Calculated properties

Q: What does r²SCAN+rVV10 give for a supported 4-atom Fe cluster on hydroxylated m-HfO₂(-111) bearing 2.3 terminal and 2.3 bridging OH groups per square nanometre (not reacted with the substrate) (remark: this method missed its lab check)?
A: The energy of the heaped or upright form relative to the flat-lying form is 0.01 eV.

Q: What does rev-vdW-DF2 give for SiO₂(101)-supported Zn_3 (α-cristobalite phase, 2.4 –OSiMe3 and 2.4 –OH per nm² of surface) (not reacted with the substrate) (remark: the same calculation in r2SCAN+rVV10 missed its lab check; may include a change of the surface itself; an atom lies within the surface; the flat form isn't level)?
A: The energy of the heaped or upright form relative to the flat-lying form is -0.04 eV.

Task: estimate the PBEsol result for a 2-atom Rh cluster on β-Si3N4(10-10) with 4.5 NH2 and 4.5 NH per nm² (unreacted with the surface) (remark: the same calculation in r2SCAN+rVV10 missed its lab check; may include a change of the surface itself; an atom lies within the surface).
Answer: energy of the heaped or upright form relative to the flat-lying form -0.12 eV

Q: What does RPBE give for the RuAl(110)-supported Pt_6 cluster (bare support) (not reacted with the substrate) (remark: the same calculation in r2SCAN+rVV10 missed its lab check; a larger cell may hold a lower, longer shape)?
A: The energy of the heaped or upright form relative to the flat-lying form is 0.92 eV.

Task: estimate the HSE06+D3(BJ)//r²SCAN+rVV10 result for Mg_n (n = 4) on bare rutile-phase TiO₂(110) (not reacted with the substrate) (remark: the same calculation in r2SCAN+rVV10 missed its lab check; the program warned about an electronic state; depends on the slab's thickness).
Answer: energy of the heaped or upright form relative to the flat-lying form 0.52 eV

Q: What does HSE06+D3(BJ)//r²SCAN+rVV10 give for an adsorbed magnesium cluster of 2 atoms on single-layer MoTe₂ (not reacted with the substrate) (remark: the same calculation in r2SCAN+rVV10 missed its lab check)?
A: The energy of the heaped or upright form relative to the flat-lying form is 0.35 eV.

Q: What does RPBE give for a 5-atom Mn cluster on bare TaC(100) (unreacted with the surface) (remark: the same calculation in r2SCAN+rVV10 missed its lab check)?
A: The energy of the heaped or upright form relative to the flat-lying form is -0.28 eV.

Q: What does RPBE give for a 4-atom Fe cluster on Ir(111) (unreacted with the surface) (remark: the same calculation in r2SCAN+rVV10 missed its lab check)?
A: The energy of the heaped or upright form relative to the flat-lying form is 0.84 eV.

Q: What does r²SCAN+rVV10 give for a 3-atom Sn cluster on Mo(110), with half a layer of O in threefold hollows (2×1) (unreacted with the surface) (remark: this method missed its lab check)?
A: The energy of the heaped or upright form relative to the flat-lying form is 0.84 eV.

Task: estimate the r²SCAN+rVV10 result for Pd 3-atom cluster supported on TiN(111) with a complete F layer occupying the next layer of N sites (not reacted with the substrate) (remark: this method missed its lab check; rests on an intact structure that is metastable against reacting with the surface; an idealized termination).
Answer: energy of the heaped or upright form relative to the flat-lying form -0.34 eV

Task: estimate the PBEsol result for a 4-atom Ru cluster on Si(111), with one CH3 on each top Si atom (unreacted with the surface) (remark: the same calculation in r2SCAN+rVV10 missed its lab check; may include a change of the surface itself; an atom lies within the surface; the lowest form lies wholly beneath the top layer; the two forms lie at unlike depths, so it's no preference of shape; the flat form isn't level).
Answer: energy of the heaped or upright form relative to the flat-lying form 13.62 eV

Q: What does rev-vdW-DF2 give for Rh_5 on clean monoclinic WO₃(001) (not reacted with the substrate) (remark: the same calculation in r2SCAN+rVV10 missed its lab check; may include a change of the surface itself; the flat form isn't level)?
A: The energy of the heaped or upright form relative to the flat-lying form is -1.82 eV.

Task: estimate the r²SCAN+rVV10 result for Pd6 cluster on Pt(111) (not reacted with the substrate) (remark: this method missed its lab check; the program warned about an electronic state).
Answer: energy of the heaped or upright form relative to the flat-lying form 0.84 eV

Q: What does r²SCAN+rVV10 give for the GaAs(110)-supported Sn_4 cluster (bare support) (not reacted with the substrate) (remark: this method missed its lab check; the flat form isn't level)?
A: The energy of the heaped or upright form relative to the flat-lying form is 0.10 eV.

Q: What does HSE06+D3(BJ)//r²SCAN+rVV10 give for Sn6 on S-deficient monolayer MoS₂ (freestanding, one S vacancy per 16 top S sites) (not reacted with the substrate) (remark: the same calculation in r2SCAN+rVV10 missed its lab check; the flat form isn't level)?
A: The energy of the heaped or upright form relative to the flat-lying form is -0.66 eV.

Q: What does PBEsol give for a 2-atom tungsten nucleus on the graphene surface (not reacted with the substrate) (remark: the same calculation in r2SCAN+rVV10 missed its lab check)?
A: The energy of the heaped or upright form relative to the flat-lying form is -0.12 eV.

Task: estimate the HSE06+D3(BJ)//r²SCAN+rVV10 result for a 6-atom Zn nanocluster on the clean (10-10) face of wurtzite-type ZnO (not reacted with the substrate) (remark: the same calculation in r2SCAN+rVV10 missed its lab check; a larger cell may hold a lower, longer shape).
Answer: energy of the heaped or upright form relative to the flat-lying form 0.00 eV

Task: estimate the r²SCAN+rVV10 result for a 4-atom tin cluster adsorbed on the hydrogen-passivated 4H-SiC(0001) surface (one H per outermost Si) (not reacted with the substrate) (remark: this method missed its lab check).
Answer: energy of the heaped or upright form relative to the flat-lying form 0.23 eV

Q: What does RPBE give for the RuO₂(110)-supported Pd_4 cluster (bare support) (not reacted with the substrate) (remark: the same calculation in r2SCAN+rVV10 missed its lab check; the slab's magnetism may be an artefact)?
A: The energy of the heaped or upright form relative to the flat-lying form is 0.11 eV.